Simulation summary

Crystal  Space group  Theory  Result
GeAs (germanium arsenide)  #12  HSE06 with spin-orbit coupling  Rashba character of the spin texture around the conduction band minimum in HSE06 0.00 %; valley splitting at the valence band maximum (HSE06) 0.000 meV; difference between the minimum direct gap and the fundamental gap (HSE06+SOC) 0.12 eV
SbB3N3Cl3  #4  HSE06 with spin-orbit coupling  Rashba character of the spin texture around the conduction band minimum in HSE06 1 %; uniaxial spin fraction at the CB edge (HSE06) 54 %; overall single-axis fraction of the CBM spin texture (HSE06) 54 %; valley splitting at the valence band maximum (HSE06) 0.000 meV; difference between the minimum direct gap and the fundamental gap (HSE06+SOC) 0.02 eV